Simulation summary

Q: What does r2SCAN give for orthorhombic SmFeCo in Imma?
A: The ρ is 8.86 g cm⁻³ and the DOS at E_F is 0.59 per eV per atom.

Task: estimate the r2SCAN+U result for the double perovskite Ca₂NiWO₆ (010) surface (remark: with the H2O split).
Answer: E_ads(H₂O) on a metal or metalloid ion -1.74 eV and E_ads(CO) − E_ads(H₂O) on a metal or metalloid ion 1.28 eV

Task: estimate the r2SCAN+rVV10 result for the (211) surface of HfRhCu2 in F-43m.
Answer: surface energy per unit area 1.99 J/m^2

Task: estimate the r2SCAN result for the orthorhombic Mn₃Pd₇ (001) surface in Cmmm.
Answer: surface energy per unit area 1.74 J/m^2

Task: estimate the r2SCAN result for tetragonal CoRu₂B₂ in P4/mbm.
Answer: ρ 9.75 g cm⁻³, energy relative to competing phases 103 meV/atom, cohesive energy E_c 6.10 eV per atom and DOS at E_F 0.52 per eV per atom

Task: estimate the r2SCAN+rVV10 result for monoclinic Ag₃In₂(PO₄)₃ in C2/c.
Answer: magnetization M 0.00 μB/atom

Task: estimate the r2SCAN result for a N interstitial (Nᵢ) in beta-Nb₂C in P3̄1m.
Answer: single-atom nitrogen binding energy in the host 2.20 eV, volume change on inserting one N atom 2.3 Å3 and net spin moment change of the simulation cell after inserting one nitrogen atom 0.00 Bohr magnetons

Task: estimate the PBEsol result for trigonal Hf₃C₂N in P3̄m1.
Answer: modulus of elasticity in shear 200 GPa and E 478 GPa